## an O vacancy with added NH near the interface of amorphous SiO2 on amorphous InGaZnO4 (model 2), 0.5 Å into the amorphous InGaZnO4 from interface 1
TASK results
remark: one site in one model; shallow levels aren't counted; the passivant doesn't stay bonded at the defect; includes a wider rearrangement of the stack; a more oxidized form may be more stable; a charge that is stable in HSE06 wasn't tried in r2SCAN
stable charge with the Fermi level at the VBM of amorphous InGaZnO4: 6 e

## C replacing O near the interface of an amorphous HfO2 layer on amorphous InGaZnO4, 0.9 Å into the a-InGaZnO4 from interface 1
HISS results
remark: one site in one model; shallow levels aren't counted; includes a wider rearrangement of the stack; its depth differs with its charge
stable charge with the Fermi level at the VBM of amorphous InGaZnO4: 6 e
stable charge with the Fermi level at the CBM of amorphous InGaZnO4: 4 e

## Al on Ga's site near the interface of amorphous Al2O3 on amorphous InGaZnO4, 2.2 Å into the amorphous InGaZnO4 from interface 1, at a site bonded to 5 O
r²SCAN results
remark: one site in one model; shallow levels aren't counted; includes a wider rearrangement of the stack
stable charge with the Fermi level at the VBM of amorphous InGaZnO4: 2 e
stable charge with the Fermi level at the CBM of amorphous InGaZnO4: 0.00 e